r2SCAN+rVV10 predicts that CuMgGaTe3(010) surface (Cm) has an ionization potential (IP) of 5.1 eV.
r2SCAN+D4 predicts that GeSiSe3 (P21/c) has an area-normalized exfoliation energy of 14.3 meV/Å².
hybrid DFT (HSE06) predicts that VRhP (Pnma) has a computed direct gap Eg^dir of 0.35 eV.
DFT (r2SCAN) gives Ti2Ir6B(311) surface (Fm-3m) a surface energy of 2.8 J m-2.
hybrid DFT (HSE06) predicts that magnesium polonide (F-43m) has a computed direct gap Eg^dir of 1.89 eV and a computed band gap including spin-orbit coupling of 1.08 eV.
DFT (r2SCAN) predicts that Ba2Ir3O8 (R-3m) has a modulus of rigidity (G) of 38 GPa and a tensile modulus of 103 GPa.
DFT (r2SCAN) predicts that LiNd(SO4)2 (P-1) (remark: 4f moments left out) has a net magnetization of 0.0 μB per atom.
DFT (r2SCAN) predicts that hafnium diselenide(100) surface (Fd-3m) has a non-dissociative H2 adsorption energy with the r2SCAN functional of -0.19 eV.
DFT (r2SCAN) gives ZnAlPSe (R3m) an E_f of -0.8 eV per atom.
DFT (r2SCAN) gives Sc2SbS (Pnma) a γ (most stable face and termination) of 0.86 J m-2 and a work function Φ for the most stable facet and termination of 4.22 eV.
DFT (r2SCAN) predicts that Sc5Te6 (C2/m) has a net magnetization of 0.0 μB per atom.
r2SCAN+rVV10 predicts that Y4Se5S(11-2) surface (C2/m) has a surface energy of 0.6 J m-2.
DFT (r2SCAN) gives the (101) surface of PrPdSb2 (P4/nmm) a surface energy of 0.8 J m-2.
DFT (r2SCAN) gives NaCaBN2 (I-4m2) a volume of 18 Å³/atom.
DFT (r2SCAN) gives CoNi7Si8(110) surface (P-1) (spin-unpolarized) a work function Φ of 5.2 eV.
DFT (r2SCAN) gives MnFe14Ga (Cmmm) an E_form of the lowest-energy stoichiometric antisite pair of -0.42 eV.
DFT (r2SCAN) predicts that SmPt4Al6 (P-6m2) has a volume of 17 Å³/atom.
hybrid DFT (HSE06) predicts that zinc thioaluminate (I-4) has a computed direct gap Eg^dir of 4.34 eV.
DFT (r2SCAN) predicts that Fe2Pt3 (Fdd2) has a largest atom-resolved magnetic moment of 3.36 μ_B, a μ_0M_s of 1.24 T, a magnitude of the spin polarisation P at the Fermi energy of 51 % and an E(lowest non-FM order) − E(FM) of 47 meV per magnetic atom.
r2SCAN+rVV10 gives SrNiIr (Imma) a modulus of rigidity (G) of 49 GPa and a tensile modulus of 131 GPa.
DFT-PBEsol gives TiV2C2 (Immm) a volume of 11 Å³/atom.
DFT (r2SCAN) gives Ba4Mn3O10 (Cmce) a bulk modulus B of 112 GPa.
r2SCAN+U predicts that Mg24Ni7FeO32 (Pm-3m) has a modulus of rigidity (G) of 128 GPa and a tensile modulus of 309 GPa.
DFT (r2SCAN) gives the (101) surface of Sc5GeS5 (C2/m) a surface energy of 0.7 J m-2.